r2SCAN gives an O atom (bonded to 2 In and 2 Zn at 1.98 to 2.27 Å) in amorphous InGaZnO4 quenched at 270 K/ps (defect-free, melt-quenched sample 5) (remark: such values missed their lab check; a learned potential made the glass; the sign means little, as η is near 1) a ¹⁷O NMR quadrupolar coupling parameter C_Q of -1.19 MHz and an electric field gradient asymmetry parameter of 0.93.